Simulation summary

r2SCAN+rVV10 gives In/Ta co-doped orthorhombic Pbcn ZrO2 with 6.25% In and 6.25% Ta on the cation sites (0 GPa, Zr28In2Ta2O64 quasirandom supercell, single configuration) an ECN of In of 5.9, a mean bond distance of In to its bonded neighbours of 2.150 Å, an ECN of Zr of 5.7, a mean bond distance of Zr to its bonded neighbours of 2.094 Å, an ECN of Ta of 5.7 and a mean bond distance of Ta to its bonded neighbours of 1.984 Å.
HSE06 gives the vacancy (V_Si) in diamond cubic silicon (space group Fd-3m) (charge +1, spin 1/2, about D2d symmetry, nucleus: Si with 3 Si at 2.34 to 2.40 Å, with the most spin, mean of 4 alike) (remark: the ground state is unsure; may not be the lowest state of this charge; not fully relaxed; not the lowest state that a search found) a spin-up minus spin-down electron count in the atom's Voronoi cell of 0.160 electrons, a PAW-sphere s spin population of the atom of 0.013 electrons, an atomic p spin population ρp (PAW sphere) of 0.051 electrons and a d-orbital spin population in the atom's PAW sphere of 0.001 electrons.
r2SCAN+rVV10 gives the reaction O-H* + Hf(OMe)4 → O-Hf(OMe)3* + MeOH (first ligand exchange) on hydroxylated monoclinic HfO2(-111) with 2.3 terminal and 2.3 bridging OH/nm² (1.31 nm² surface cell) (remark: this method missed its lab check on barriers; a higher saddle may lie on the way) a transition-state energy relative to the adsorbed state of 0.82 eV, a ΔE‡ measured from the infinitely separated reactants of -3.39 eV, an energy barrier of the reverse surface reaction, from adsorbed products of 0.23 eV and an effective energy barrier including the desorption step (largest climb from any state to any later state) of 1.60 eV.
transition-state theory on optB88-vdW//r2SCAN+rVV10 gives tricarbonyl(trimethylenemethane)ruthenium adsorbed on a full inhibitor layer of N,N-dimethylaniline (bound by PhNMe2 → C8H10N* + ½ H2; 2.2 per nm²) on TiN (100), bare (1.78 nm² supercell) (remark: not checked against measurements; its electronic state is in doubt; with estimated vibrations) a molecular desorption activation energy from the local Arrhenius slope at 250 °C of 0.58 eV, a log10 of the molecular desorption rate constant in s⁻¹ at 150 °C of 10.7, a log10 of the molecular desorption rate constant in s⁻¹ at 250 °C of 12.0 and a log10 of the molecular desorption rate constant in s⁻¹ at 350 °C of 12.9.
ωB97M-V//ωB97X-D3(BJ) predicts that gaseous Te(SiMe3)Cl (name: chloro(trimethylsilyl)tellurium) has a Te 5p weight in the excess-electron MO of the relaxed anion of 67 %, a Cl 3p weight in the excess-electron MO of the relaxed anion of 26 % and an RMS radius of the excess-electron orbital in the relaxed anion of 2.2 Å.
PBEsol ΔSCF on r2SCAN+rVV10 geometries predicts that a surface O atom (bonded to 2 Si, and to Al of the adsorbate; 0.4 Å below the adsorbate-free surface's top heavy atom) beside intact adsorbed AlMe3 on dehydrated a-SiO2 surface carrying free OH groups (1.4 per nm²) alongside strained, exposed Si atoms (θ = 0.69 nm⁻²) (remark: its lab check passed, but had no case like this; one small patch, and a learned potential made the glass; the surface is metastable, as it has a lower form; partly dissociated, with a bond stretched by over 18%; at best metastable, as a reacted form is lower) has an EB(O 1s) (adsorbate-free surface E_vac = 0, calibrated to one experimental line) of 538.45 eV and an O 1s binding energy shift relative to the substrate peak of 0.28 eV.
CCSD(T)//PBE0-D3(BJ) predicts that the gas-phase reaction ZnEt2(py) → ZnEt2 + pyridine (py: pyridine) (remark: not checked against measurements) has a bond dissociation energy at 298 K (as an enthalpy) of 46.5 kJ mol⁻¹.
PBEsol on r2SCAN+rVV10 geometries predicts that a free-standing (001) slab of polar orthorhombic (Pca21) ZrO2 with 6 cation layers (polar axis c, with 2 × (OH⁻ added on the positive face and H⁺ added on the negative face) per 27 Å² cell, faces named by its polarization as cut) (remark: not checked against measurements) has an E_rel of the parent crystal (reference: bulk monoclinic P21/c) of 52.3 meV per cation.
r2SCAN+rVV10 predicts that Er-doped tetragonal (P42/nmc) Hf0.5Zr0.5O2 with Er on 6.25% of cation sites and compensating vacancies on 1.56% of O sites (0 GPa, Hf15Zr15Er2O63 quasirandom supercell, single configuration) (remark: not checked against measurements) has a pseudocubic lattice parameter, shortest axis of 5.078 Å, a bpc (apc ≤ bpc ≤ cpc) of 5.086 Å and a max(apc, bpc, cpc) of 5.165 Å.
optB88-vdW on rev-vdW-DF2 geometries gives an ordered monolayer of the alkyne C20H38 (R-C≡CH → RCC* + ½ H2, R = octadecyl) on bare W(110) (4.72 molecules per nm², 1 per cell) (remark: this kind of calculation missed its lab check; such changes were mostly too negative; noisy by about 0.05 eV) an overlayer-induced change in work function ΔW of -1.08 eV.
HSE06 on r2SCAN geometries gives a Ga atom (bonded to 4 O at 1.83 to 1.93 Å) in underdense amorphous InGaZnO4 of density 4.75 g/cm³ (melt-quench model no. 6, without defects) (remark: such values missed their lab check; a learned potential made the glass) a NQCC C_Q for Ga-71 of 24.1 MHz.
r2SCAN+rVV10 gives one He atom in organosilicate glass (SiCOH) with two methyl groups to three Si (modelled as Si27C18O45H54) (at one cell's bottleneck, in a ring of 13 Si and 13 O atoms, centred 1.48 Å from the nearest atom of the undisturbed glass, closest contact He to H 2.21 Å, at the transition state) (remark: the glass is a bond-switching model) a net charge on the He atom by Bader partitioning of -0.01 e, a maximum displacement d_max of any glass atom of 1.31 Å and an E_strain (glass) of 0.11 eV.
detailed balance with unit sticking on optB88-vdW//rev-vdW-DF2 gives Hdmap adsorbed on Si-terminated NiSi2(111) (Hdmap: 1-dimethylamino-2-propanol) (remark: the same calculation in rev-vdW-DF2 missed its lab check on binding energies) a log10 k_des (s⁻¹) at 200 °C of 6.7, a log10 k_des (s⁻¹) at 300 °C of 8.6 and a log10 k_des (s⁻¹) at 400 °C of 9.8.
ωB97M-V/C-PCM//B3LYP-D4 predicts that H2SO4-mediated Si–O bond scission in the SiO2 model cluster SiF3-OSiH3 in water (3 extra explicit H2O, [preassociated etchant] = 1 M, associative mechanism) (remark: this method missed its lab check) has a reactant-complex free energy at 25 °C, referenced to the free reactants of 34.6 kJ mol⁻¹, a Gibbs free energy of the first intermediate (adduct) relative to the separated reactants at 25 °C of 54.4 kJ mol⁻¹, a G_rel of intermediate 2 (adduct, 25 °C, reference: reactants at infinite separation) of 64.5 kJ mol⁻¹, a free energy of the third transition state (Si-O bond breaking) with respect to the isolated reactants at 25 °C of 67.0 kJ mol⁻¹ and a product-complex free energy at 25 °C, referenced to the free reactants of 59.2 kJ mol⁻¹.
B2GP-PLYP-D3(BJ)//ωB97X-D3(BJ) predicts that the gas-phase dissociative ionization e⁻ + GaH(NEtMe) → Ga(NEtMe)⁺ + H + 2 e⁻ (remark: not checked against measurements) has an Eth (thermochemical, 0 K) of 8.59 eV.
scalar-relativistic PBE0 gives the Mg–Ag pair (neutral atoms, isolated) (lowest state found, E(AB) − E(A) − E(B)) (remark: not checked against measurements) a pair potential V(r) at r = 0.5 Å of 1085.8 eV, a pair potential V(r) at r = 0.6 Å of 617.6 eV, a pair potential V(r) at r = 0.7 Å of 373.6 eV, a pair potential V(r) at r = 0.8 Å of 236.3 eV, a pair potential V(r) at r = 0.9 Å of 153.1 eV and a pair potential V(r) at r = 1 Å of 98.49 eV.
r2SCAN predicts that the Σ11 (441)/(-2-25)[1-10] asymmetric tilt grain boundary in fcc Cu (remark: a lower structure may exist; may depend on the cell's size) has a d_min(Cu-Cu) of 2.35 Å.
PBEsol ΔSCF on r2SCAN+rVV10 geometries predicts that a C atom (bonded to H, 2 C and Mg; C-C 1.40 to 1.45 Å, C-Mg 2.50 Å) of intact adsorbed MgCp2 on pristine (0001) facet of α-phase Al2O3 (θ = 0.73 nm⁻²) (remark: its lab check passed, but had no case like this; partly dissociated, with a bond stretched by over 18%) has an EB(C 1s) (adsorbate-free surface E_vac = 0, calibrated to one experimental line) of 288.95 eV.
ωB97M-V//ωB97X-D3(BJ) predicts that the ionizing electron–Zr(SH)3 collision producing Zr(SH)2 + SH⁺ + 2e in the gas phase (remark: not checked against measurements; a ground state's spin is unsure) has an Eth (thermochemical, 0 K) of 14.39 eV.
r2SCAN predicts that S on O's site in MgO (space group Fm-3m) (in its lowest form at each charge) (remark: not checked against measurements) has a (0/+) thermodynamic transition level above the valence band edge of 0.12 eV, a pressure coefficient of ε(+1/0) − EV of 2 meV/GPa and a pressure dependence of the (+1/0) level depth below EC, d(EC − ET)/dP of 59 meV/GPa.
rev-vdW-DF2 gives F* on Al-terminated RuAl(100) with CH3* preadsorbed at a coverage of 5.6 nm⁻² (surface cell area 1.07 nm²) a shortest interfacial F–Al bond, adsorbate F to surface Al of 1.70 Å.
rev-vdW-DF2 gives the loss of one H atom from adsorbed CH3CH(CH3)NH2 to the Rh(111) surface, leaving CH3C(CH3)NH2* and H* a C-H separation at the saddle point for the dissociating bond of 1.47 Å, an abs(ν_imag) at the TS, rigid slab of 797 cm⁻¹, a q_ads(TS), net Bader charge of 0.18 e and a ZPE correction to the forward barrier of -0.16 eV.
RPBE on r2SCAN geometries gives tungsten diffusion by exchange with a vacancy in divanadium nitride (V2N) (space group P-31m) (replacing vanadium, with a vanadium-site vacancy as its partner) (remark: not checked against measurements) a vacancy–solute binding energy, positive for attraction of 0.26 eV.
PBEsol + a Boltzmann-Landauer line model predicts that a polycrystalline fcc Al interconnect line with no liner (depth-to-width ratio 2, at 295 K, specularity p = 0, grain length equal to conductor width) (remark: not checked against measurements; some of the line model's inputs missed their lab checks) has a linear resistance (R per unit length) of the line in a 8 nm wide trench of 871 Ω/μm, a linear resistance (R per unit length) of the line in a 10 nm wide trench of 469 Ω/μm, a linear resistance (R per unit length) of the line in a 15 nm wide trench of 156 Ω/μm, a linear resistance (R per unit length) of the line in a 20 nm wide trench of 72.9 Ω/μm and a linear resistance (R per unit length) of the line in a 50 nm wide trench of 7.40 Ω/μm.
PBEsol gives monoclinic (P21/c) Hf0.5Zr0.5O2 with La on 6.25% of the cation sites and compensating vacancies on 1.56% of the O sites (clamped to the polar phase's (111) plane at 0% biaxial strain, in its own lowest orientation, one quasi-random Hf15Zr15La2O63 cell) (remark: not checked against measurements; the monoclinic phase is strongly distorted) a pseudocubic lattice parameter, shortest axis of 4.940 Å, a bpc (apc ≤ bpc ≤ cpc) of 5.087 Å and a max(apc, bpc, cpc) of 5.294 Å.
PBEsol gives Nb on Co's site in CoSi (space group P213) (remark: it's magnetic in only some functionals) a Nb defect site moment along the supercell's total magnetic moment of 0.00 μB.
r2SCAN-D4//PBE0-D3(BJ) predicts that the gas-phase reaction Ga(Me-amd) + H2O → Ga(OH) + HMe-amd (Me-amd: N,N'-dimethylacetamidinato) (remark: not checked against measurements) has a heat of reaction at 298 K (ΔH, negative if exothermic) of -6.2 kJ mol⁻¹.
optB88-vdW on rev-vdW-DF2 geometries gives an ordered monolayer of the phosphonic acid C12H27O3P (R-PO(OH)2 → RPO3H* + ½ H2, R = dodecyl) on bare Ir(111) (5.24 molecules per nm², 1 per cell) (remark: this kind of calculation missed its lab check; such changes were mostly too negative; noisy by about 0.05 eV) an overlayer-induced change in work function ΔW of -2.74 eV.
ωB97M-V/C-PCM//B3LYP-D4 predicts that water-induced Si–Ge bond scission in aqueous SiH2(OH)-Ge(GeH3)3 (a molecular model of SiGe) (pure water, 3 explicit water molecules added, direct reaction, no adduct formed) (remark: this method missed its lab check) has a reactant-complex free energy at 25 °C, referenced to the free reactants of 27.3 kJ mol⁻¹, a free energy of TS1 with respect to the isolated reactants at 25 °C (Si–O bond forming, Si–Ge bond breaking, hydrogen transfer) of 60.9 kJ mol⁻¹, a Gibbs free energy of the intermediate (bond cleaved, new group on the central atom) relative to the separated reactants at 25 °C of 48.0 kJ mol⁻¹, a relative Gibbs energy of TS2 (hydrogen transfer, 25 °C, separated reactants as zero) of 49.8 kJ mol⁻¹ and a product-complex free energy at 25 °C, referenced to the free reactants of -49.1 kJ mol⁻¹.
r2SCAN+rVV10 gives a free-standing (100) slab of polar orthorhombic (Pca21) HfO2 with 6 cation layers (2 Gd_Hf (top cation layer) + 1 V_O per 1×2 cell, cell area 51 Å², clean slab, polar axis ∥ [001]) (remark: this method missed its lab check; the doped film is only metastable; the doped film is only metastable with the dopants in the middle) a seg. energy w.r.t. mid-slab (favorable if negative) of -0.782 eV per Gd.
B2GP-PLYP-D3(BJ)//ωB97X-D3(BJ) predicts that gaseous HfCl3(OCH2CF3) (name: trichloro(2,2,2-trifluoroethoxo)hafnium) (remark: not checked against measurements) has a vertical ionization potential of 11.82 eV, an adiabatic ionisation energy to the rearranged cation of 10.68 eV, a vertical electron affinity of -0.09 eV, an adiabatic electron affinity of 0.87 eV and a vertical detachment energy (VDE) of the anion of 2.39 eV.
r2SCAN predicts that MoP (space group P-6m2) (WC-type structure, in tension along [2-1-10], other stresses relaxed) has a d(Mo–P) of the most stretched bond at tensile strain ε = 0% of 2.453 Å, a d(Mo–P) of the most stretched bond at tensile strain ε = 1% of 2.459 Å, a d(Mo–P) of the most stretched bond at tensile strain ε = 2.5% of 2.467 Å, a d(Mo–P) of the most stretched bond at tensile strain ε = 5% of 2.481 Å, a d(Mo–P) of the most stretched bond at tensile strain ε = 7.5% of 2.496 Å and a d(Mo–P) of the most stretched bond at tensile strain ε = 10% of 2.511 Å.